Simulation summary

Y2PTe [R-3m], (11-20) slab, film thickness 4.1 Å
functional: r2SCAN meta-GGA
workfunction: 2.96 eV

NiTa2S6, sheet
functional: DFT (PBEsol)
workfunction: 5.61 eV

CrIr3 [Pm-3m], (111) surface, 8.7 Å film
functional: DFT (PBEsol)
workfunction: 5.43 eV

CuNiV2 [P4/mmm], (110) slab, film thickness 8.8 Å
functional: DFT (PBEsol)
workfunction: 4.34 eV

Ni5Pt2 [I4/mmm], (101) slab, film thickness 7.9 Å
functional: DFT (PBEsol)
workfunction: 4.93 eV

NbZrHf2N4 [P-6m2], (11-20) slab, film thickness 7.7 Å
functional: DFT (PBEsol)
workfunction: 4.01 eV

ZrMoSi [Pnma], (001) surface, 12.3 Å film
functional: HSE06 hybrid DFT
workfunction: 4.15 eV

CuYSi [P-6m2], (11-20) slab, film thickness 16.3 Å
functional: TM
workfunction: 3.96 eV

Zn2Rh2Y [P4/mbm], (101) slab, film thickness 11.2 Å
functional: HISS
workfunction: 3.28 eV

Al2FeSc [P4/mmm], (110) slab, film thickness 4.1 Å
functional: r²SCAN+rVV10
workfunction: 3.74 eV

V6Mo, (100) film, about 9 Å thick ({332} on the underlying cubic axes), with Ti for the outermost V
functional: HSE06 hybrid DFT
workfunction: 3.51 eV

NiIr4Ru4 [I4/mmm], (001) slab, film thickness 3.8 Å
functional: DFT (PBEsol)
workfunction: 5.36 eV

FePdP [P4/nmm], (100) surface, 5.4 Å film
functional: r²SCAN+rVV10
workfunction: 4.90 eV

Rh2Ge, (100) film, about 11 Å thick, with Au for the outermost Rh
functional: HSEsol
workfunction: 4.55 eV

InZnHf4C2 [P-6m2], (11-20) slab, film thickness 8.2 Å
functional: r2SCAN meta-GGA
workfunction: 3.26 eV

BiLa6Se5 [C2/m], (010) slab, film thickness 13.0 Å
functional: HSE06 hybrid DFT
workfunction: 2.25 eV

Zn2Ag2Ca [I4/mmm], (100) slab, film thickness 4.2 Å
functional: r2SCAN meta-GGA
workfunction: 3.73 eV

AgPt2Mg4 [R-3m], (10-11) slab, film thickness 11.5 Å
functional: r²SCAN+SOC
workfunction: 3.50 eV

RhMnHf2, film with its surfaces parallel to the (110) planes, roughly 9 Å in thickness, outermost Mn sites occupied by Cu
functional: HSE06 hybrid DFT
workfunction: 4.03 eV

Mg4Sc3Ag [P4/mmm], (110) surface, 4.9 Å film
functional: DFT (PBEsol)
workfunction: 3.71 eV

In2ZnPd3 [P4/mmm], (101) slab, film thickness 12.0 Å
functional: r²SCAN+SOC
workfunction: 4.30 eV

Rh5Hf4Sc [P4/mmm], (110) slab, film thickness 6.9 Å
functional: HSE06 hybrid DFT
workfunction: 4.12 eV

Al3NiCo2 [P3m1], (11-20) slab, film thickness 4.0 Å
functional: r2SCAN meta-GGA
workfunction: 4.35 eV

Pd2PtGe2 [Cmc21], (010) surface, 13.6 Å film
functional: HSE06 hybrid DFT
workfunction: 4.56 eV